First-principles data

When the aqueous cleavage of the Ge-H bond of GeH3-H by acid hydrolysis with H3O⁺ (3 further explicit waters, etchant at 1 mol/L, direct path with no adduct) is calculated with ωB97M-V/C-PCM//B3LYP-D4 (remark: this method missed its lab check), the free energy of the pre-reaction complex with respect to the isolated reactants at 25 °C is 45.6 kJ mol⁻¹, the relative Gibbs free energy of the TS for Ge–O formation, Ge–H cleavage and 2 H transfers at 25 °C (separated reactants = 0) is 147.5 kJ mol⁻¹ and the ΔG of the product complex vs. separated reactants (25 °C) is 28.3 kJ mol⁻¹.
We ran ωB97M-V/C-PCM//B3LYP-D4 on Si-O bond rupture in the Si(CH2CH2CF3)(OH)2-OSiH3 model cluster by H3PO4-assisted water attack in aqueous solution, representing a low-k film or a silane monolayer (associative pathway, 3 additional explicit waters, etchant concentration 1 mol/L) (remark: this method missed its lab check) and found that its free energy of the pre-reaction complex with respect to the isolated reactants at 25 °C is 34.7 kJ mol⁻¹, its G(first intermediate, adduct) − G(separated reactants) at 25 °C is 77.1 kJ mol⁻¹, its relative Gibbs energy of the adduct INT2 (25 °C, separated reactants as zero) is 99.2 kJ mol⁻¹, its G_rel of the 3rd TS (Si–O bond scission with H transfer, T = 25 °C, zero at isolated reactants) is 103.9 kJ mol⁻¹ and its ΔG of the product complex vs. separated reactants (25 °C) is 58.4 kJ mol⁻¹.
We ran LC-ωPBE-D3(BJ)/SMD//B3LYP-D4 on the splitting of the germanium–hydrogen bond of GeH2(SiH3)–H (a cluster mimicking SiGe) by the NH2O⁻ anion in water (associative pathway, 3 additional explicit waters, etchant concentration 1 mol/L) (remark: this method missed its lab check) and found that its free energy of the pre-reaction complex with respect to the isolated reactants at 25 °C is 29.4 kJ mol⁻¹, its G_rel of the intermediate (adduct, 25 °C, separated reactants as reference) is 86.4 kJ mol⁻¹, its Gibbs energy change from the separated reactants to transition state 2 (Ge–H bond scission accompanied by hydrogen transfer) at 25 °C is 127.3 kJ mol⁻¹ and its ΔG of the product complex vs. separated reactants (25 °C) is 31.0 kJ mol⁻¹.
When the NH3-facilitated reaction of water with SiF3-SiH3 (a silicon cluster model) that breaks the Si–Si bond in aqueous solution (associative pathway, 3 additional explicit waters, etchant concentration 1 mol/L) is calculated with PBE0-D3(BJ)/SMD//B3LYP-D4 (remark: this method missed its lab check), the free energy of the pre-reaction complex with respect to the isolated reactants at 25 °C is 31.7 kJ mol⁻¹, the G_rel of the 1st TS (Si–O formation with 2-fold H transfer, 25 °C, separated reactants as reference) is 31.1 kJ mol⁻¹, the G(first intermediate, adduct) − G(separated reactants) at 25 °C is -28.7 kJ mol⁻¹, the G(TS2) − G(separated reactants) for the Si–Si bond-breaking step at 25 °C is 44.2 kJ mol⁻¹, the Gibbs free energy of the second intermediate (bond cleaved, new group on the central atom) relative to the separated reactants at 25 °C is 27.6 kJ mol⁻¹ and the free energy of the third transition state (2 hydrogen transfers) relative to the isolated reactants at 25 °C is 26.9 kJ mol⁻¹.
When aqueous H2O2 oxidation of Si–H in Si(SiH3)2(OH)-H with NH3 present, a cluster model of Si (3 extra waters included explicitly, relative to the preassociated etchant at 1 M, multistep oxidation path) is calculated with LC-ωPBE-D3(BJ)/SMD//B3LYP-D4 (remark: this method missed its lab check), the free energy of the pre-reaction complex with respect to the isolated reactants at 25 °C is 16.6 kJ mol⁻¹, the G(TS1) − G(separated reactants) for Si–O bond formation with H transfer at 25 °C is 36.3 kJ mol⁻¹, the G_rel of the intermediate (adduct, 25 °C, separated reactants as reference) is 30.0 kJ mol⁻¹, the Gibbs free energy of TS2 (H–O bond formation, Si–H and O–O bond cleavage) relative to the separated reactants at 25 °C is 121.0 kJ mol⁻¹ and the ΔG of the product complex vs. separated reactants (25 °C) is -418.5 kJ mol⁻¹.
We ran ωB97M-V/C-PCM//B3LYP-D4 on the aqueous cleavage of the Hf-N bond of Hf(OH)3-NH2 (a cluster model of the oxidised surface of a nitride of Hf) by H2O2 (keeping its O-O bond) (3 further explicit waters, etchant at 1 mol/L, a path on which the metal first binds the new group) (remark: this method missed its lab check; includes the metal's uptake of water; the metal may hold too few waters) and found that its free energy of the pre-reaction complex with respect to the isolated reactants at 25 °C is -145.6 kJ mol⁻¹, its relative Gibbs energy of TS1 (Hf-O formation, 25 °C, separated reactants taken as zero) is -104.8 kJ mol⁻¹, its ΔG(INT1) at 25 °C relative to separated reactants (scissile bond intact, incoming non-water ligand coordinated to the metal) is -127.7 kJ mol⁻¹, its G_rel of the 2nd TS (2 H transfers, T = 25 °C, zero at isolated reactants) is -102.0 kJ mol⁻¹, its Gibbs free energy of the second intermediate (bond intact, new non-water ligand on the metal) relative to the separated reactants at 25 °C is -147.1 kJ mol⁻¹ and its free energy of the third transition state (2 hydrogen transfers) relative to the isolated reactants at 25 °C is -125.0 kJ mol⁻¹.
When aqueous-phase Si–Br bond cleavage by H2O in a Si(SiH3)3–Br cluster representing silicon after halogen etching (neat H₂O, associative path, 4 added explicit H₂O) is calculated with LC-ωPBE-D3(BJ)/SMD//B3LYP-D4 (remark: this method missed its lab check), the free energy of the pre-reaction complex with respect to the isolated reactants at 25 °C is 26.6 kJ mol⁻¹, the G_rel of the intermediate (adduct, 25 °C, separated reactants as reference) is 13.9 kJ mol⁻¹ and the ΔG of the product complex vs. separated reactants (25 °C) is -5.7 kJ mol⁻¹.
We ran LC-ωPBE-D3(BJ)/SMD//B3LYP-D4 on aqueous Mo–N bond cleavage by H2O in MoO2(OH)-NHMoO2OH (oxidized Mo nitride surface cluster) (3 extra explicit H2O, pure water, hydrolysis reaction) (remark: this method missed its lab check; includes the metal's uptake of water; the metal may hold too few waters; forms with a further bridge, which can be much lower, were left out) and found that its free energy of the pre-reaction complex with respect to the isolated reactants at 25 °C is -28.4 kJ mol⁻¹, its Gibbs free energy of activation for Mo–N bond cleavage at 25 °C relative to the separated reactants is -4.9 kJ mol⁻¹ and its ΔG of the product complex vs. separated reactants (25 °C) is -87.9 kJ mol⁻¹.
When Si(OH)3-Si(OH)3 + F⁻ in water, Si-Si bond cleavage (cluster model of silicon) (associative pathway, 3 additional explicit waters, etchant concentration 1 mol/L) is calculated with ωB97M-V/C-PCM//B3LYP-D4 (remark: this method missed its lab check), the free energy of the pre-reaction complex with respect to the isolated reactants at 25 °C is -5.7 kJ mol⁻¹, the relative Gibbs energy of TS1 (Si-F formation, 25 °C, separated reactants taken as zero) is 17.4 kJ mol⁻¹, the G(first intermediate, adduct) − G(separated reactants) at 25 °C is 13.0 kJ mol⁻¹, the G(TS2) − G(separated reactants) for the Si–Si bond-breaking step at 25 °C is 52.0 kJ mol⁻¹, the Gibbs free energy of the second intermediate (bond cleaved, new group on the central atom) relative to the separated reactants at 25 °C is 19.8 kJ mol⁻¹ and the ΔG of the product complex vs. separated reactants (25 °C) is -134.3 kJ mol⁻¹.
We ran ωB97M-V/SMD//B3LYP-D4 on Si-O scission by HF2⁻(aq) in SiH(CH3)2-OSiH3 (silylated oxide/low-k cluster model) (associative pathway, 3 additional explicit waters, etchant concentration 1 mol/L) (remark: this method missed its lab check) and found that its free energy of the pre-reaction complex with respect to the isolated reactants at 25 °C is 31.6 kJ mol⁻¹, its relative Gibbs energy of TS1 (Si-F formation, 25 °C, separated reactants taken as zero) is 77.6 kJ mol⁻¹, its G_rel of the intermediate (adduct, 25 °C, separated reactants as reference) is 48.0 kJ mol⁻¹, its ΔG(TS2, Si–O cleavage + H transfer) vs. separated reactants at 25 °C is 62.7 kJ mol⁻¹ and its ΔG of the product complex vs. separated reactants (25 °C) is 28.6 kJ mol⁻¹.
When the Si(OH)3-NHSiH3 + H3O⁺ acid hydrolysis reaction in water (Si–N cleavage, silicon nitride cluster model) (associative pathway, 2 additional explicit waters, etchant concentration 1 mol/L) is calculated with DLPNO-CCSD(T)/CBS//B3LYP-D4 plus ωB97M-V/SMD solvation (remark: this method missed its lab check), the free energy of the pre-reaction complex with respect to the isolated reactants at 25 °C is 13.2 kJ mol⁻¹, the relative Gibbs energy of TS1 (Si-O formation, 25 °C, separated reactants taken as zero) is 23.4 kJ mol⁻¹, the G_rel of the intermediate (adduct, 25 °C, separated reactants as reference) is 5.1 kJ mol⁻¹, the ΔG(TS2, Si–N cleavage + H transfer) vs. separated reactants at 25 °C is 38.3 kJ mol⁻¹ and the ΔG of the product complex vs. separated reactants (25 °C) is -46.4 kJ mol⁻¹.
When the aqueous cleavage of the Si-N bond of Si(OH)3-N(CH3)SiH3 (a cluster model of SiCN) by H3PO4 (3 further explicit waters, etchant at 1 mol/L, associative path) is calculated with ωB97M-V/SMD//B3LYP-D4 (remark: this method missed its lab check), the free energy of the pre-reaction complex with respect to the isolated reactants at 25 °C is 12.9 kJ mol⁻¹, the relative Gibbs energy of TS1 (Si-O formation, 25 °C, separated reactants taken as zero) is 31.6 kJ mol⁻¹, the G_rel of the intermediate (adduct, 25 °C, separated reactants as reference) is -3.5 kJ mol⁻¹ and the ΔG of the product complex vs. separated reactants (25 °C) is -52.1 kJ mol⁻¹.
When hydrolytic cleavage of the silicon–oxygen bond of the SiO2 model compound SiF3-OSi(OH)3 facilitated by aqueous HF (associative pathway, 3 additional explicit waters, etchant concentration 1 mol/L) is calculated with ωB97M-V/C-PCM//B3LYP-D4 (remark: this method missed its lab check), the free energy of the pre-reaction complex with respect to the isolated reactants at 25 °C is 25.7 kJ mol⁻¹.